First-principles data

At the DFT-r2SCAN level, CoNiPdPt (space group I-4m2) shows a mean Bader basin volume (Co) of 10.1 Å³, a mean Bader basin volume (Ni) of 10.6 Å³, a mean Bader basin volume (Pd) of 14.7 Å³ and a mean Bader basin volume (Pt) of 17.5 Å³.

According to DFT-r2SCAN, Y2RuAu (space group P4/mmm, No. 123) has a mean Bader basin volume (Y) of 14.9 Å³, a mean Bader basin volume (Ru) of 27.2 Å³ and a mean Bader basin volume (Au) of 27.8 Å³.

At the DFT-r2SCAN level, Mg6TiO8 (space group Fm-3m) shows a mean Bader basin volume (Mg) of 4.6 Å³, a mean Bader basin volume (Ti) of 6.4 Å³ and a mean Bader basin volume (O) of 14.5 Å³.

According to DFT-r2SCAN, TaV2B4 (space group Immm, No. 71) has a mean Bader basin volume (Ta) of 10.8 Å³, a mean Bader basin volume (V) of 9.1 Å³ and a mean Bader basin volume (B) of 8.6 Å³.

At the DFT-r2SCAN level, Cu3O4 (space group P21/c, No. 14) shows a mean Bader basin volume (Cu) of 9.2 Å³ and a mean Bader basin volume (O) of 10.8 Å³.

According to r2SCAN+U, Ca2RhPuO6 (space group P21/c) has a mean Bader basin volume (Ca) of 11.7 Å³, a mean Bader basin volume (Rh) of 11.8 Å³, a mean Bader basin volume (Pu) of 14.6 Å³ and a mean Bader basin volume (O) of 12.8 Å³.

According to DFT-r2SCAN, PrRh3B (space group Pm-3m) has a mean Bader basin volume (Pr) of 17.1 Å³, a mean Bader basin volume (Rh) of 17.5 Å³ and a mean Bader basin volume (B) of 7.0 Å³.

At the DFT-r2SCAN level, Er2Mn3Si5 (space group P4/mnc, No. 128) shows a mean Bader basin volume (Er) of 14.8 Å³, a mean Bader basin volume (Mn) of 12.2 Å³ and a mean Bader basin volume (Si) of 17.1 Å³.

At the DFT-r2SCAN level, Rb2ReF6 (space group P-3m1, No. 164) shows a mean Bader basin volume (Rb) of 24.1 Å³, a mean Bader basin volume (Re) of 11.6 Å³ and a mean Bader basin volume (F) of 14.8 Å³.

At the r2SCAN+rVV10 level, Ba2RuRhSi2 (space group P-4m2, No. 115) shows a mean Bader basin volume (Ba) of 38.7 Å³, a mean Bader basin volume (Ru) of 20.4 Å³, a mean Bader basin volume (Rh) of 20.2 Å³ and a mean Bader basin volume (Si) of 24.5 Å³.

According to r2SCAN+rVV10, La8Si3Sb3 (space group C2) has a mean Bader basin volume (La) of 25.0 Å³, a mean Bader basin volume (Si) of 35.2 Å³ and a mean Bader basin volume (Sb) of 40.5 Å³.

At the DFT-r2SCAN level, Ba3AgRu2O9 (space group P-3m1, No. 164) shows a mean Bader basin volume (Ag) of 14.3 Å³, a mean Bader basin volume (Ba) of 22.0 Å³, a mean Bader basin volume (Ru) of 9.7 Å³ and a mean Bader basin volume (O) of 12.3 Å³.